- Cd2ZnSeTe2 in P3m1, S substituting for Te (site 3 of 4), 1 in 16: vdW-DF (remark: doubtful: it includes the strain energy of another functional's geometry) substitution energy -0.97 eV
- Mo5Nb2Ta in No. 139, Zr atom occupying a Nb lattice site, 1 in 8: GGA-PBEsol substitution energy 0.40 eV
- Mo5W2Nb5 in No. 12, vanadium atom occupying a Nb lattice site (next to 6 Mo, 6 Nb and 2 W), 1 in 15: r²SCAN substitution energy 0.11 eV
- Mo3TiSe2Te6 in No. 156, Cl atom occupying a Te lattice site (site 1 of 6), 1 in 18: LDA (remark: doubtful: it includes the strain energy of another functional's geometry) substitution energy -0.29 eV
- TeO3 in No. 182, Nb atom occupying a Te lattice site, 1 in 12: r²SCAN substitution energy -5.30 eV
- NbCo5 in C2/c, Ru substituting for Co (next to 10 Co and 2 Nb), 1 in 30: r²SCAN (remark: doubtful) substitution energy -0.04 eV
- In2GaAl3P6 in P3m1, Hf substituting for In (site 1 of 2), 1 in 6: MS1 (remark: doubtful: it includes the strain energy of another functional's geometry) substitution energy 0.16 eV
- Ge8SiC in No. 44, Al atom occupying a Si lattice site, 1 in 5: r²SCAN substitution energy 0.29 eV